Computed values

When Ba$_{4}$H$_{4}$At$_{3}$I in I4mm is calculated with GGA-PBEsol, the low-frequency dielectric constant is 10.4.
We ran r²SCAN on the cesium indium bromide CsInBr$_{3}$ in Imm2 (-3% (001) biaxial strain) and found that its low-frequency dielectric constant is 4.9.
When the zinc titanium nitride ZnTiN$_{2}$ in I$\bar{4}$2d is calculated with GGA-PBEsol, the low-frequency dielectric constant is 15.4.
When cubic perovskite LaAlO$_{3}$ is calculated with GGA-PBEsol, the low-frequency dielectric constant is 35.1. When LaAlO3 (phase not stated) is measured, the static permittivity is 25 (at microwave frequencies).
We ran GGA-PBEsol on SrAs$_{2}$Se$_{3}$S in P1 (remark: doubtful) and found that its low-frequency dielectric constant is 22.4.
When BrIOSr₂ in Ima2 is calculated with r²SCAN, the low-frequency dielectric constant is 10.7.
When Al$_{3}$PAs$_{2}$ in I$\bar{4}$m2 is calculated with GGA-PBEsol, the low-frequency dielectric constant is 11.3.
When Ca$_{4}$OS$_{3}$ in Pmn2$_{1}$ is calculated with r²SCAN, the low-frequency dielectric constant is 7.7.